Simulation summary

r²SCAN predicts that BaV$_2$SiO$_8$ (space group C2/m, monoclinic) has an unsigned quadrupole coupling constant (QCC) of V of 0.810 MHz, a highest pure quadrupole resonance frequency of vanadium of 0.174 MHz, an EFG tensor eigenvalue V$_{zz}$ for Si of -0.24 ×10²¹ V/m² and a η$_Q$(Si) of 0.31.

r²SCAN gives Hf3FeAl3Ge2 (space group P-62m) an unsigned quadrupole coupling constant (QCC) of Ge of 21.4 MHz and a highest pure quadrupole resonance frequency of germanium of 3.57 MHz.

r²SCAN gives Ca$_8$Cu$_2$Al (space group C2/m, monoclinic) an unsigned quadrupole coupling constant (QCC) of Al of 1.01 MHz and a highest pure quadrupole resonance frequency of aluminum of 0.301 MHz.

r²SCAN gives Sc2PdPt9 (space group P4/mmm) an unsigned quadrupole coupling constant (QCC) of Pd of 49.3 MHz and a highest pure quadrupole resonance frequency of palladium of 14.8 MHz.

r²SCAN gives BaAu$_2$InGe (space group P4/nmm, tetragonal) an unsigned quadrupole coupling constant (QCC) of In of 48.4 MHz, a highest pure quadrupole resonance frequency of indium of 8.07 MHz, an EFG tensor eigenvalue V$_{zz}$ for Ge of 1.89 ×10²¹ V/m², a η$_Q$(Ge) of 0.00, an unsigned quadrupole coupling constant (QCC) of Ge of 8.96 MHz and a highest pure quadrupole resonance frequency of germanium of 1.49 MHz.

r²SCAN gives LaPt2As2 (space group I4/mmm) an unsigned quadrupole coupling constant (QCC) of As of 56.6 MHz and a highest pure quadrupole resonance frequency of arsenic of 28.3 MHz.

r²SCAN+rVV10 gives AlGePo (space group R$\bar{3}$m, rhombohedral) an unsigned quadrupole coupling constant (QCC) of Ge of 34.6 MHz, a highest pure quadrupole resonance frequency of germanium of 5.76 MHz, an EFG tensor eigenvalue V$_{zz}$ for Po of -14.9 ×10²¹ V/m² and a η$_Q$(Po) of 0.00.

r²SCAN gives TiNiC (space group P$\bar{6}$2m, hexagonal) an unsigned quadrupole coupling constant (QCC) of Ni of 11.4 MHz and a highest pure quadrupole resonance frequency of nickel of 5.98 MHz.